Compound, System, Functional, Remark, Result
a free-standing (0001) film of 6 cation layers cut from wurtzite (P63mc) AlN, "2×2 cell, with 3 × (NH2⁻ added on the positive face and H⁺ added on the negative face) per 33 Å² cell", PBEsol on r2SCAN+rVV10 geometries, not checked against measurements; the bare film is only metastable, "energy change from the bare film (per pair of charges put on the faces, taking up NH3, negative if favorable) -4.248 eV"
a free-standing (001) film of 6 cation layers cut from polar orthorhombic (Pca21) ZrO2, "polar axis c, with 1 × (OH⁻ added on the positive face and H⁺ added on the negative face) per 27 Å² cell", one-shot HSE06 on r2SCAN+rVV10 orbitals and geometries, "not checked against measurements; rough, as the bare film leaves this phase", "energy change from the bare film (per pair of charges put on the faces, taking up H2O, negative if favorable) -0.334 eV"
isolated slab with 6 metal-atom layers built from bulk ferroelectric Pca21 HfO2 in the (010) orientation, "c as the polar axis, uptake of 1 H2O per surface in a 26 Å² cell", LDA on r2SCAN+rVV10 geometries, the same calculation in r2SCAN+rVV10 missed its lab check; the bare film is only metastable, "energy change from the bare film (per H2O taken up, negative if favorable) -2.314 eV"
"free-standing Hf0.5Zr0.5O2 slab (parent phase: antipolar orthorhombic Pbca, orientation: (100), cation layers: 6)", "indexed with a = 10.0 Å, b = 5.2 Å, c = 5.1 Å, Hf and Zr on alternating planes, each surface with 1 added O in peroxide form per 27 Å²", r2SCAN+rVV10, not checked against measurements; the bare film is only metastable, "energy change from the bare film (per O added as a peroxide, taking up O2, negative if favorable) 0.029 eV; change in ionisation energy from the bare film (from the bulk band edge, mean of both faces) -0.01 eV"